Formula  Space group  System  Theory  Remark  Result
Cl/Si(001)-(2×1) with rebonded SB-type steps  -  reaction GeH4(g) + Cl* → H* + GeH3Cl(g) (exchange with a surface group; the two bonds swap partners) at a surface Si atom that is rebonded to a step, 4.73 nm² cell  transition-state theory on HSE06-D3(BJ)//r2SCAN+rVV10  not checked against measurements  log10 of the reaction rate per free site in s⁻¹ from the gas at 1 Torr and 400 °C -7.5; log10 of the reaction rate per free site in s⁻¹ from the gas at 1 Torr and 600 °C -5.1; log10 of the reaction rate per free site in s⁻¹ from the gas at 1 Torr and 800 °C -3.5; log10 of the reaction rate per free site in s⁻¹ from the gas at 1 Torr and 1000 °C -2.4; log10(k/s⁻¹) from the adsorbed state at 400 °C -0.2; log10(k/s⁻¹) from the adsorbed state at 600 °C 2.6
e + GaCl₂Br → Br + GaCl₂+ + 2e (dissociative ionization, gas phase)  -  -  B2GP-PLYP-D3(BJ)//ωB97X-D3(BJ)  not checked against measurements  0 K thermochemical threshold energy 11.66 eV
the gas-phase dissociation B(CF3)Cl2⁻ → BCl2⁻ + CF3  -  -  ωB97M-V//ωB97X-D3(BJ)  not checked against measurements  fragmentation energy at 0 K 3.99 eV
amorphous multicomponent oxide with In, Ga and Zn cations in a mole ratio of 3:1:2  -  O atom (bonded to 1 In, 1 Ga and 1 Zn; 3.67 Å from the defect) at an O vacancy (charge 0; the missing O was bonded to 2 In and 1 Ga; nearest metals In at 1.5 Å, In at 1.6 Å, Ga at 2.9 Å, Ga at 3.1 Å and In at 3.4 Å)  HSE06 on r2SCAN geometries  such values missed their lab check; a learned potential made the glass; it may ionize in a larger cell; includes a lasting rearrangement of the glass  ¹⁷O quadrupolar coupling constant C_Q 5.03 MHz
aluminum impurity at the Σ5 (210)[001] symmetric tilt boundary in fcc rhodium  -  1.24 solute atoms per nm²  RPBE  the same calculation in r2SCAN missed its lab check  strongest-binding-site segregation energy, relative to the most stable site in bulk Rh (negative if bound) -0.28 eV
amorphous SiO₂ film surface with an areal OH density of 4.1/nm²  -  tetrakis(dimethylamido)titanium adsorbed, 1.45 nm² cell  optB88-vdW//r2SCAN+rVV10  not checked against measurements; one patch of a glass that a learned potential made; the slab has a lower form  molecular E_ads, negative for exothermic adsorption -1.47 eV
the aqueous equilibrium [Ti(H3SiO4)(OH)3(H2O)2] + H4SiO4 ⇌ [TiO(H3SiO4)2(H2O)3] + H2O  -  ligand, in any protonation state: silicate  ωB97M-V/C-PCM//B3LYP-D4 with no outer waters  not checked against measurements, and ωB97M-V/SMD's mean absolute error on binding constants is 8.1 log units  base-10 logarithm of the equilibrium constant at 25 °C -0.7
O-covered Mo(110) (0.50 ML, threefold sites, 2×1)  -  surface O atom (bonded to 3 Mo, and to Mo of the adsorbate; 0.1 Å above the adsorbate-free surface's top heavy atom) beside reacted MoF6 (split into F4Mo (on Mo and O) and 2 × F (on Mo)), coverage 0.89 per nm²  PBEsol ΔSCF on r2SCAN+rVV10 geometries  its lab check passed, but had no case like this; other products may be lower  O 1s BE (vs. E_F, one-point calibration to experiment) 531.25 eV
gas-phase reaction MgCp(OEt) → MgCp + OEt  -  -  PBE0-D3(BJ)  not checked against measurements  enthalpy of bond dissociation at 298 K 366.5 kJ/mol; ΔS(298 K, 1 bar) for the reaction 154 J/(mol K)
phosphosilicate glass with one P to eight Si (modelled as Si32P4O74)  -  one H2 molecule  transition-state theory on rev-vdW-DF2 on r2SCAN+rVV10 geometries  not checked against measurements; the glass is a bond-switching model; uncertain by an order of magnitude or more; a real film may be far more permeable  5-cell median of log₁₀ permeability at 25 °C in the dilute limit, with permeability in mol·m/(m²·s·Pa) -21.5; 5-cell median of log₁₀ permeability at 200 °C in the dilute limit, with permeability in mol·m/(m²·s·Pa) -18.4; 5-cell median of log₁₀ permeability at 400 °C in the dilute limit, with permeability in mol·m/(m²·s·Pa) -16.8; 5-cell median of log₁₀ permeability at 900 °C in the dilute limit, with permeability in mol·m/(m²·s·Pa) -15.1
R3m InGaZnO₄ with 25% of the Ga atoms replaced by Sc (3.1×10²¹ cm⁻³)  -  crystal with Ga and Zn in separate layers, periodic array of neutral dopants, at the undoped r2SCAN lattice, no spin-orbit coupling  r2SCAN  the same calculation in HSE06 missed its lab check  computed bandgap shift upon doping, measured between the host-like band edges 0.251 eV
the aqueous cleavage of the B-N bond of B(OH)2-NHBH2 (a cluster model of boron nitride) by HF  -  3 further explicit waters, etchant at 1 mol/L, associative path  DLPNO-CCSD(T)/CBS//B3LYP-D4 plus ωB97M-V/SMD solvation  this method missed its lab check  relative Gibbs energy of the pre-reactive complex (25 °C, separated reactants as zero) 24.8 kJ/mol; ΔG_TS1 referenced to the separate reactants (B–F bond making and H transfer, T = 25 °C) 66.6 kJ/mol; Gibbs energy change from the separated reactants to the first intermediate (adduct) at 25 °C 44.0 kJ/mol; TS2 free energy referenced to the free reactants (H-transfer step, T = 25 °C) 73.9 kJ/mol; relative Gibbs energy of the adduct INT2 (25 °C, separated reactants as zero) 42.4 kJ/mol; relative Gibbs energy of the post-reaction complex (25 °C, separated reactants as zero) -17.0 kJ/mol
OH⁻ attack on the H-rich nitride or polysilazane model cluster SiH₂(NH₂)-NHSiH₃ in water with rupture of the Si–N bond  -  3 further explicit waters, etchant at 1 mol/L, associative path  ωB97M-V/SMD//B3LYP-D4  this method missed its lab check; ωB97M-V's Si-N barriers are far below those from measured etch rates  contribution of the gas-phase electronic energy to Δ‡G at T = 25 °C -61.6 kJ/mol; continuum solvation term of the activation Gibbs energy ΔG‡ at 25 °C 41.5 kJ/mol; vibrational zero-point term in the activation Gibbs energy at T = 25 °C 10.6 kJ/mol; thermal enthalpy contribution to the Gibbs free energy of activation at 25 °C -5.8 kJ/mol; entropy term (-TΔS) of the free energy barrier at 25 °C 64.8 kJ/mol
bare NiSi(010), in the setting Pnma, whose b is the shortest axis  -  Cl atom (bonded to Mo, and to Si of the surface) of intact adsorbed MoO2Cl2, coverage 0.89 per nm²  RPBE ΔSCF on r2SCAN+rVV10 geometries  its lab check passed, but had no case like this; the thin slab distorts; the surface is metastable, as it has a lower form  Cl 2p3/2 BE (vs. E_F, one-point calibration to experiment) 198.96 eV
the reaction SiH3SiHSiH3* → SiH3SiH* + SiH3* on Ru/Si-terminated CsCl-type RuSi(110)  -  -  optB88-vdW//rev-vdW-DF2  not checked against measurements; a bond is so stretched that an adsorbate may be little more than its pieces  reaction energy with each species adsorbed separately -0.24 eV
substitutional Ti on W sites at the (114)[1-10] symmetric tilt grain boundary of C11b-WSi₂  -  one solute atom per 0.82 nm²  r2SCAN  not checked against measurements  solute-induced change in the work of separation per solute atom in the Rice-Wang model, lowest-energy site on either fracture surface (negative = embrittling) -0.30 eV; ΔW_sep per unit area with the solute on its preferred fracture surface, at the most stable site -0.06 J/m²; surface binding energy of the solute with respect to a substitutional site in bulk WSi₂, most stable site on either fracture surface, negative for binding -1.07 eV
freestanding Ga₂O₃ membrane with (100) faces and 6 cation layers, taken from the β polymorph (C2/m)  -  indexed on a 12.2 × 3.0 × 5.8 Å cell, 2×1 cell, with 1 × (3 O replaced by 2 N) on each face per 35 Å² cell  one-shot HSE06 on r2SCAN+rVV10 orbitals and geometries  not checked against measurements; the k-mesh can miss a band edge  IP (average of both sides) 7.25 eV; mean of the top- and bottom-surface EAs 4.61 eV; computed band gap (counting any surface states) 2.64 eV
Hf in place of Zr at the 180° domain wall on (100) in polar orthorhombic (Pca21) ZrO2  -  with the tetragonal pattern kept and the polar layers in register, charge 0, defect at (0, 0, 0) of the non-polar parent's cell, one defect per 51 Å² of wall  r2SCAN on r2SCAN+rVV10 geometries  not checked against measurements  unsigned energy difference of the defect between the two domains 0.000 eV
indium gallium zinc oxide  P2/m  Va_O–Va_In center, with its cations ordered, on the In site with 6 O neighbours at a mean 2.19 Å and the O site with 3 In + 1 Zn neighbours at a mean 2.12 Å, net spin 1 μB at charge +2 and 2 μB at charge +1, in a metastable form at charge +2  HISS  may be a broken-symmetry spin state; one charge is never the lowest (negative U); such values missed their lab check  vertical emission energy for radiative electron capture at charge state +2 2.25 eV; vertical photoionization energy for hole emission from charge state +2 1.80 eV
H2 adsorbed on Al-terminated γ-TiAl(110)  -  -  rev-vdW-DF2  -  change in zero-point vibrational energy (ZPVE) upon adsorption 0.03 eV; q_Bader(ads) -0.02 e; adsorption-induced work function change at a coverage of one adsorbate per 1.37 nm² 0.00 eV; top harmonic vibrational frequency of the adsorbed species 4265 cm^-1
isolated neutral Mg–Al atom pair  -  lowest electronic state found, the interaction energy over the bare nuclei's repulsion  scalar-relativistic r2SCAN  not checked against measurements  screening function at an interatomic distance of 0.1 Å 0.516; screening function at an interatomic distance of 0.125 Å 0.453; screening function at an interatomic distance of 0.15 Å 0.402; screening function at an interatomic distance of 0.2 Å 0.319; screening function at an interatomic distance of 0.25 Å 0.252; screening function at an interatomic distance of 0.3 Å 0.200
the gas-phase dissociative ionization e⁻ + BHI2 → BHI⁺ + I + 2 e⁻  -  -  B2GP-PLYP-D3(BJ)//ωB97X-D3(BJ)  not checked against measurements  0 K thermochemical threshold energy 10.73 eV
gas-phase reaction Ga(NEt2)3 + H2O → Ga(NEt2)2(OH) + HNEt2  -  -  ωB97M-V//PBE0-D3(BJ)  not checked against measurements; the saddle lies below the separated products; the reactants first form a complex; the barrier from the reactants' complex may be much higher  enthalpy of activation at 298 K (one step, relative to separated reactants) -27.2 kJ/mol; Δ‡G (one step, 298 K, 1 bar, from separated reactants) 23 kJ/mol; Δ‡G (one step, 500 K, 1 bar, from separated reactants) 56 kJ/mol; Δ‡G (one step, 700 K, 1 bar, from separated reactants) 89 kJ/mol
reaction 3 MoH2Cp2(g) + SiCl4(g) + 8 H2(g) → Mo3Si(s) + 3 CpH(g) + 15/2 C2H4(g) + 4 HCl(g)  -  -  RPBE//rev-vdW-DF2  this method missed its lab check, putting depositions too far uphill  E_elec(products) − E_elec(reactants) -0.16 eV; reaction free energy at 200 °C with each gas at 1 bar -2.44 eV; reaction free energy at 300 °C with each gas at 1 bar -3.14 eV; reaction free energy at 400 °C with each gas at 1 bar -3.79 eV